When the Ta6Co7 (10-11) surface (R-3m, no. 166) (film thickness 12.3 Å) is calculated with N12, the average DOS within approximately ±0.2 eV of the Fermi level is 1.289 states/eV per atom.

We ran HSE06 on the MnFeAl2 (110) surface (Fm-3m, no. 225) (film thickness 6.1 Å) and found that its average DOS within approximately ±0.2 eV of the Fermi level is 0.319 states/eV per atom, its spin polarization ratio near the Fermi energy is 3.42 % and its maximum site-projected spin moment is 3.810 Bohr magnetons.

We ran HSE06 on the ScAuIn (10-10) surface (P6_3/mmc, no. 194) (film thickness 16.5 Å) and found that its average DOS within approximately ±0.2 eV of the Fermi level is 0.477 states/eV per atom.

We ran PBEsol on the (100) surface of Ta8Pd (I4/mmm) (4.8 Å film) (remark: doubtful) and found that its average DOS within approximately ±0.2 eV of the Fermi level is 0.939 states/eV per atom.

We ran HSE06 on the Pd4NiIn5 (110) surface (P4/mmm, no. 123) (film thickness 9.0 Å) and found that its average DOS within approximately ±0.2 eV of the Fermi level is 0.304 states/eV per atom.

We ran HSE06 on Y3Cu4Zn2 (C2/m) and found that its average DOS within approximately ±0.2 eV of the Fermi level is 0.609 states/eV per atom.

We ran HSE06 on the Mg4SnSb (101) surface (P4/mmm, no. 123) (film thickness 7.8 Å) and found that its average DOS within approximately ±0.2 eV of the Fermi level is 0.152 states/eV per atom.

When a (110) slab of FeCo5Al4 (about 8 Å thick, with gallium in place of the outermost aluminum) is calculated with vdW-DF2, the average DOS within approximately ±0.2 eV of the Fermi level is 0.655 states/eV per atom, the spin polarization ratio near the Fermi energy is -9.22 % and the maximum site-projected spin moment is 2.722 Bohr magnetons.

We ran HSE06 on Fe2CoPtB2 (Fmm2, no. 42) and found that its average DOS within approximately ±0.2 eV of the Fermi level is 0.236 states/eV per atom, its spin polarization ratio near the Fermi energy is -31.73 % and its maximum site-projected spin moment is 2.845 Bohr magnetons.

When a (100) slab of TaCo2Ni (thickness t ≈ 9 Å) is calculated with r2SCAN, the average DOS within approximately ±0.2 eV of the Fermi level is 0.670 states/eV per atom, the spin polarization ratio near the Fermi energy is -22.24 % and the maximum site-projected spin moment is 1.984 Bohr magnetons.

We ran LDA on Sc2CoGa (Fm-3m, no. 225) (remark: not the ground state) and found that its average DOS within approximately ±0.2 eV of the Fermi level is 0.643 states/eV per atom and its average Fermi velocity is 4.236 10⁵ m/s.

We ran optB88-vdW on the HfZrMoZn (110) surface (F-43m, no. 216) (film thickness 7.0 Å) and found that its average DOS within approximately ±0.2 eV of the Fermi level is 1.142 states/eV per atom.

We ran PBEsol on the NiSi2P3 (100) surface (Imm2, no. 44) (film thickness 7.0 Å) (remark: doubtful) and found that its average DOS within approximately ±0.2 eV of the Fermi level is 0.159 states/eV per atom.

We ran WC on the PtPd3Ni4 (100) surface (I4/mmm, no. 139) (film thickness 9.4 Å) and found that its average DOS within approximately ±0.2 eV of the Fermi level is 1.659 states/eV per atom, its spin polarization ratio near the Fermi energy is -66.18 % and its maximum site-projected spin moment is 0.866 Bohr magnetons.

We ran PBEsol on the (001) surface of CaIrP (P213) (9.2 Å film) and found that its average DOS within approximately ±0.2 eV of the Fermi level is 0.572 states/eV per atom.

When Mg4Sc5Ni (P4/mmm, no. 123) is calculated with r2SCAN, the average DOS within approximately ±0.2 eV of the Fermi level is 0.843 states/eV per atom and the maximum site-projected spin moment is 0.000 Bohr magnetons.

When the BaTiRhP2 (100) surface (I-4m2, no. 119) (film thickness 7.9 Å) is calculated with BEEF-vdW, the average DOS within approximately ±0.2 eV of the Fermi level is 0.718 states/eV per atom.

We ran HSE12s on the (101) surface of RhCo (I41/amd) (13.0 Å film) and found that its average DOS within approximately ±0.2 eV of the Fermi level is 0.360 states/eV per atom, its spin polarization ratio near the Fermi energy is -30.17 % and its maximum site-projected spin moment is 2.637 Bohr magnetons.

When the AuCu2 (001) surface (I4_1/amd, no. 141) (film thickness 23.0 Å) is calculated with r2SCAN, the average DOS within approximately ±0.2 eV of the Fermi level is 0.288 states/eV per atom.

We ran LDA on the (100) surface of Sc2NiIn2Sn4 (Cmmm) (8.5 Å film) and found that its average DOS within approximately ±0.2 eV of the Fermi level is 0.687 states/eV per atom.

We ran HSE06 on a (10-10) slab of Nb2IrAl3 (approximately 9 Å thick, indexed in the ordered unit cell, with Ga on the outermost Al sites) and found that its average DOS within approximately ±0.2 eV of the Fermi level is 0.361 states/eV per atom.

When the (11-20) surface of Au5In2Sb2 (P-3m1) (6.1 Å film) is calculated with HSE06, the average DOS within approximately ±0.2 eV of the Fermi level is 0.305 states/eV per atom.

When the (110) surface of Rh2AgSi (P4/mmm) (4.0 Å film) is calculated with r2SCAN+SOC, the average DOS within approximately ±0.2 eV of the Fermi level is 0.857 states/eV per atom.

When the CoNi2Zn (100) surface (I4/mmm, no. 139) (film thickness 7.1 Å) is calculated with PBEsol, the average DOS within approximately ±0.2 eV of the Fermi level is 1.205 states/eV per atom and the maximum site-projected spin moment is 1.893 Bohr magnetons.

When the (110) surface of MgZr4Rh5 (P4/mmm) (9.2 Å film) is calculated with r2SCAN+rVV10, the average DOS within approximately ±0.2 eV of the Fermi level is 0.517 states/eV per atom.

We ran HSE06 on the LaYRuCu (110) surface (F-43m, no. 216) (film thickness 12.2 Å) and found that its average DOS within approximately ±0.2 eV of the Fermi level is 0.542 states/eV per atom.

When the CuIn2Sb2 (001) surface (P2_1/c, no. 14) (film thickness 8.4 Å) is calculated with r2SCAN+D4+SOC (remark: doubtful), the average DOS within approximately ±0.2 eV of the Fermi level is 0.222 states/eV per atom.

We ran PBEsol on the CoPdSb2 (10-10) surface (P-3m1, no. 164) (film thickness 6.8 Å) and found that its average DOS within approximately ±0.2 eV of the Fermi level is 0.800 states/eV per atom.

We ran BEEF-vdW on a (110) film of WCu4Al3 (about 8 Å thick, with Ta for the outermost Al) and found that its average DOS within approximately ±0.2 eV of the Fermi level is 0.672 states/eV per atom.

We ran r2SCAN+rVV10 on the CoPt2Ni4 (11-20) surface (R3m, no. 160) (film thickness 6.5 Å) and found that its average DOS within approximately ±0.2 eV of the Fermi level is 0.766 states/eV per atom, its spin polarization ratio near the Fermi energy is -60.45 % and its maximum site-projected spin moment is 2.162 Bohr magnetons.

When the Pt2Ni3Al5 (110) surface (P2/m, no. 10) (film thickness 8.2 Å) is calculated with HSE06, the average DOS within approximately ±0.2 eV of the Fermi level is 0.362 states/eV per atom.

We ran OFR2 on the Sc4Ir2Rh (0001) surface (R-3m, no. 166) (film thickness 21.9 Å) and found that its average DOS within approximately ±0.2 eV of the Fermi level is 0.571 states/eV per atom.